DFT results

LDA run on luzonite Ga0.75Al0.25As finished: V/N = 22 Å³/atom